KInAl₂Cl₈ in R3̄, No. 148 was studied in r2SCAN+rVV10 shifted to the HSE06 gap, where its refractive index n (λ → ∞) equals 1.72, its ε_∞ equals 2.95, its refractive index at 589 nm equals 1.75, its long-wavelength Δn equals 0.007, its birefringence (λ = 589 nm) equals 0.008 and its Abbe number (ν_d) equals 32.
Within r2SCAN shifted to the HSE06 gap, Na₂Mn₂Se₃ in C2/c, No. 15 is found to have a refractive index n (λ → ∞) of 2.23, an ε_∞ of 4.95, a refractive index at 589 nm of 2.37, a long-wavelength Δn of 0.055, a birefringence (λ = 589 nm) of 0.073 and an Abbe number (ν_d) of 10.
Within r2SCAN+rVV10 shifted to the HSE06 gap, CaPaCl₆ in C2/m, No. 12 is found to have a refractive index n (λ → ∞) of 1.70, an ε_∞ of 2.90, a refractive index at 589 nm of 1.73, a long-wavelength Δn of 0.042, a birefringence (λ = 589 nm) of 0.045 and an Abbe number (ν_d) of 44.
LuCu₂ScO₂Se₂ in P4mm, No. 99 was studied in r2SCAN shifted to the HSE06 gap, where its refractive index n (λ → ∞) equals 2.73, its ε_∞ equals 7.47, its refractive index at 589 nm equals 3.01, its long-wavelength Δn equals 0.065, its birefringence (λ = 589 nm) equals 0.155 and its direct-transition absorption onset at α = 1 × 10⁴ cm⁻¹ equals 2.35 eV.
When BaTe (Fm-3m) is measured, the refractive index is 2.44 (at 589 nm) and the electronic permittivity is 5.66 (rock-salt). NaCl-type barium monotelluride was studied in r2SCAN+rVV10 shifted to the HSE06 gap, where its refractive index n (λ → ∞) equals 2.32, its ε_∞ equals 5.39, its refractive index at 589 nm equals 2.53, its direct-transition absorption onset at α = 1 × 10⁴ cm⁻¹ equals 2.71 eV, its computed offset of the absorption onset above the band gap equals 0.41 eV and its direct-transition absorption onset at α = 10 × 10⁴ cm⁻¹ equals 2.89 eV.
MgNiO₂ in R3̄m, No. 166 was studied in r2SCAN+U shifted to the HSE06 gap, where its refractive index n (λ → ∞) equals 1.89, its ε_∞ equals 3.57, its refractive index at 589 nm equals 1.92, its long-wavelength Δn equals 0.006, its birefringence (λ = 589 nm) equals 0.009 and its Abbe number (ν_d) equals 41.
Within r2SCAN shifted to the HSE06 gap, MgPdO₃ in R3c, No. 161 is found to have a refractive index n (λ → ∞) of 2.92, an ε_∞ of 8.53, a refractive index at 589 nm of 3.42, a long-wavelength Δn of 0.108, a birefringence (λ = 589 nm) of 0.140 and a direct-transition absorption onset at α = 1 × 10⁴ cm⁻¹ of 2.31 eV.
Within r2SCAN+rVV10 shifted to the HSE06 gap, C₁₀H₉Cl₂HgN₃ in P1̄, No. 2 is found to have a refractive index n (λ → ∞) of 1.90, an ε_∞ of 3.60, a refractive index at 589 nm of 1.97, a long-wavelength Δn of 0.433, a birefringence (λ = 589 nm) of 0.519 and an Abbe number (ν_d) of 15.
Within r2SCAN+rVV10 shifted to the HSE06 gap, C10H14B2CdCl4N2O4 in P-1 is found to have a refractive index n (λ → ∞) of 1.76, an ε_∞ of 3.09, a refractive index at 589 nm of 1.80, a long-wavelength Δn of 0.240, a birefringence (λ = 589 nm) of 0.266 and an Abbe number (ν_d) of 28.
Within r2SCAN+U shifted to the HSE06 gap, MnGe₂O₆ in C2/c, No. 15 is found to have a refractive index n (λ → ∞) of 2.03, an ε_∞ of 4.11, a refractive index at 589 nm of 2.11, a long-wavelength Δn of 0.038, a birefringence (λ = 589 nm) of 0.040 and an Abbe number (ν_d) of 15.
PmNpO₄ in P4/mbm, No. 127 was studied in r2SCAN shifted to the HSE06 gap, where its refractive index n (λ → ∞) equals 2.16, its ε_∞ equals 4.68, its refractive index at 589 nm equals 2.23, its long-wavelength Δn equals 0.017, its birefringence (λ = 589 nm) equals 0.032 and its Abbe number (ν_d) equals 23.
Within r2SCAN+U shifted to the HSE06 gap, Ba2CuMgMn2F14 in P-1 is found to have a refractive index n (λ → ∞) of 1.55, an ε_∞ of 2.41, a refractive index at 589 nm of 1.57, a long-wavelength Δn of 0.041, a birefringence (λ = 589 nm) of 0.041 and an Abbe number (ν_d) of 45.
Within r2SCAN shifted to the HSE06 gap, magnesium metaniobate in P2₁/c, No. 14 is found to have a refractive index n (λ → ∞) of 2.14, an ε_∞ of 4.57, a refractive index at 589 nm of 2.20, a long-wavelength Δn of 0.144, a birefringence (λ = 589 nm) of 0.154 and an Abbe number (ν_d) of 25.
Within r2SCAN shifted to the HSE06 gap, YCu₂InO₄ in P3̄m1, No. 164 is found to have a refractive index n (λ → ∞) of 2.05, an ε_∞ of 4.21, a refractive index at 589 nm of 2.12, a long-wavelength Δn of 0.142, a birefringence (λ = 589 nm) of 0.179 and a direct-transition absorption onset at α = 1 × 10⁴ cm⁻¹ of 3.07 eV.
Within r2SCAN shifted to the HSE06 gap, LaGaOS2 in Pca21 is found to have a refractive index n (λ → ∞) of 2.30, an ε_∞ of 5.30, a refractive index at 589 nm of 2.39, a long-wavelength Δn of 0.121, a birefringence (λ = 589 nm) of 0.145 and an Abbe number (ν_d) of 20.
Na₂YRhO₄ in P2/m, No. 10 was studied in r2SCAN shifted to the HSE06 gap, where its refractive index n (λ → ∞) equals 2.07, its ε_∞ equals 4.27, its refractive index at 589 nm equals 2.14, its long-wavelength Δn equals 0.225, its birefringence (λ = 589 nm) equals 0.266 and its Abbe number (ν_d) equals 19.